First-principles data

At the r2SCAN+rVV10 level, a surface Ga atom (bonded to 4 O, and to C of the adsorbate; 0.3 Å above the adsorbate-free surface's top heavy atom) beside reacted hexafluorobutadiene (split into F (on Ga) and C4F5 (on Ga and O)) on clean β-Ga$_{2}$O$_{3}$(010) slab (surface coverage 0.73 nm⁻²) (remark: the surface is metastable, as it has a lower form; other products may be lower) shows a distance from Ga to its nearest bonded O neighbour of 1.90 Å, a largest bond length d(Ga–O) of 2.16 Å and a distance from surface Ga to the bonded C atom of the adsorbate of 2.05 Å.